Calculated properties

Formula & System & Method & Remark & Binding energy to the surface (negative if bound) [eV] \\
\hline
trimethyl(pyrrolidino)silane adsorbed on α-cristobalite SiO2(101) with 2.4 OSiMe3 and 2.4 OH per nm² & coverage 0.61 per nm², intact & r2SCAN+rVV10 in VASP & not checked against measurements; distant slab atoms move, so it may depend on the cell's size; one of several forms of this termination & -0.67 \\
tricarbonyl(2,3-dimethylbutadiene)ruthenium adsorbed on TiN(111), with a full layer of NH in the places of the next N & coverage 1.08 per nm², intact & vdW-DF2 & not checked against measurements; an idealized termination & -0.60 \\
Mo(C$_{6}$H$_{6}$)$_{2}$ adsorbed on the amorphous HfO$_{2}$ surface carrying 6.7 OH per square nanometre & coverage 0.84 per nm², intact & rev-vdW-DF2//r2SCAN+rVV10 & not checked against measurements; one small patch, and a learned potential made the glass & -0.95 \\
SiMeCl3 adsorbed on amorphous Al2O3 with 7.2 OH per nm² & coverage 0.90 per nm², intact & rev-vdW-DF2//r2SCAN+rVV10 & not checked against measurements; one small patch, and a learned potential made the glass; the surface is metastable, as it has a lower form; at best metastable, as a reacted form is lower in r2SCAN+rVV10; a bond of the surface opens & -0.62 \\
acetic acid adsorbed on Si(100)-(2×1), with one F on each dimer atom & coverage 0.85 per nm², intact & r2SCAN+rVV10 & not checked against measurements; at best metastable, as a reacted form is lower in r2SCAN+rVV10 & -0.78 \\
BuOH adsorbed on bare Ru(0001) & coverage 0.99 per nm², intact & vdW-DF2 & the same calculation in r2SCAN+rVV10 missed its lab check & -0.79 \\
TaF$_{5}$ adsorption complex on clean Mo(110) & coverage 0.89 per nm², intact & r2SCAN+rVV10 & this method missed its lab check; partly dissociated, with a bond stretched by over 18%; counts from the monomer, though the vapour can be largely dimers & -2.21 \\
adsorbed HfCl$_{4}$ on a bare β-Si$_{3}$N$_{4}$ (0001) surface & coverage 0.67 per nm², intact & ωB97M-V//r2SCAN+rVV10 & not checked against measurements; partly dissociated, with a bond stretched by over 18%; the surface is metastable, as it has a lower form & -6.16 \\